{"compound": "CrTa3Te4Se4", "system": "sheet", "method": "GGA-PBE", "remark": "not the ground state; doubtful: it includes the strain energy of another functional's geometry", "enthalpy of mixing from the two-dimensional end members Ta3CrSe8 and Ta3CrTe8 of the same structure type [meV atom⁻¹]": 9.895}
{"compound": "CrTa3Te3Se5", "system": "sheet", "method": "MACE-MPA-0 (machine-learned potential)", "enthalpy of mixing from the two-dimensional end members Ta3CrSe8 and Ta3CrTe8 of the same structure type [meV atom⁻¹]": 4.550}
{"compound": "CrTa3Te7Se", "system": "sheet", "method": "r²SCAN", "remark": "doubtful: it includes the strain energy of another functional's geometry", "enthalpy of mixing from the two-dimensional end members Ta3CrSe8 and Ta3CrTe8 of the same structure type [meV atom⁻¹]": 48.98}